formula	system	functional	result
CH3CH2OH on Ru(0001) + 3.1 Me-amd/nm² precoverage	1.59 nm² cell, Me-amd: N,N'-dimethylacetamidinate	rev-vdW-DF2	longest C-H bond length in the adsorbate 1.11 Å; d_C–C of the adsorbed species 1.52 Å; C–O bond length in the adsorbate 1.43 Å; O–H bond length in the adsorbate 1.00 Å
C2H6 adsorbed on Rh(100)	-	rev-vdW-DF2	longest C-H bond length in the adsorbate 1.12 Å; d_C–C of the adsorbed species 1.52 Å